Computed values

crystal	symmetry	case	theory	remark	result
third intermediate in the aqueous cleavage of the Si-N bond of Si(NH2)3-N(SiH3)2 (a cluster model of silicon nitride) by F⁻ with NH4⁺	-	3 further explicit waters, etchant at 1 mol/L, its parts already together, associative path; at this point: adduct	ωB97M-V/SMD//B3LYP-D4	-	Si-N Wiberg bond order (bond to the leaving group) 0.58; intrinsic atomic orbital charge on the central Si 1.75 e; intrinsic atomic orbital charge on the leaving N -1.31 e
diamond cubic Si	Fd-3m	Sb on Si's site next to Zn on Si's site, charge 0, spin 1/2, about Cs symmetry	HSE06	probably depends on the cell's size	net spin on all the Sb atoms 0.00 electrons; net spin on all the Si atoms 0.88 electrons; net spin on all the Zn atoms 0.12 electrons